First-principles data

| Crystal | Functional | Remark | Result |
|---|---|---|---|
| Mn on free-standing pristine 1L 1H-WSe2 under +2% biaxial strain (tensile) | RPBE on r2SCAN+rVV10 geometries | not checked against measurements; assumes that the spin changes freely | barrier to cross the sheet from its landing position 0.79 eV; through-sheet diffusion barrier from the deepest site 1.16 eV |
| one O atom on free-standing monolayer h-BN with a four-atom hole (one N and its three neighbours) whose 6 rim atoms are replaced by O | r2SCAN+rVV10 | r2SCAN+rVV10 missed the one such barrier measured; the top is that of leaving the landing site, not of the opening itself; assumes that the spin changes freely; changing places with one of the sheet's atoms may be far easier | Ea for sheet penetration from the landing site 1.77 eV |
| Cs adatom on free-standing 1L 1H-MoSe2 with a V_Mo + 3V_Se defect complex of adjacent sites, cut from the upper face | r2SCAN+rVV10 | not checked against measurements | penetration barrier from above, relative to the landing site 4.12 eV; penetration barrier from below, relative to the landing site 4.12 eV |
| one Br atom on free-standing pristine monolayer 1H-MoS2 | RPBE-D3(0) on r2SCAN+rVV10 geometries | r2SCAN+rVV10 missed the one such barrier measured; bonds of the sheet break open; new bonds form within the sheet; the top may be in a higher spin state; the atom probably desorbs more easily than it passes; partly strain, at r2SCAN+rVV10's lattice constant | Ea for sheet penetration from the landing site 8.88 eV |
| one Sc atom on substrate-free monolayer 1H-MoTe2 with an isolated O_Te point defect in the top Te sublayer | HSE06+rVV10 on r2SCAN+rVV10 geometries | not checked against measurements; a trap on the path costs more to leave; from below, a trap on the path costs more to leave; the highest hop lies on one face, not in the crossing | penetration barrier from above, relative to the landing site 2.46 eV; penetration barrier from below, relative to the landing site 0.59 eV |
| 1T-HfS2 monolayer, free-standing, with adjacent upper-face and lower-face S vacancies at minimum separation and one Hf atom | HSE06+rVV10 on r2SCAN+rVV10 geometries | not checked against measurements; a trap on the path costs more to leave; assumes that the spin changes freely | barrier to cross the sheet from its landing position 1.92 eV |
| free-standing monolayer 1T-PtSe2 with one Pt vacancy and one adsorbed Pb atom | RPBE on r2SCAN+rVV10 geometries | not checked against measurements; the atom pulls one of the sheet's from its place; leaving the opening costs more | penetration barrier from above, relative to the landing site 1.10 eV; penetration barrier from below, relative to the landing site 0.88 eV |
| single Ca atom on S-deficient freestanding monolayer 1H-WS2, two neighbouring S atoms removed from the top surface | r2SCAN+rVV10 | not checked against measurements | penetration barrier from above, relative to the landing site 7.11 eV; penetration barrier from below, relative to the landing site 7.36 eV |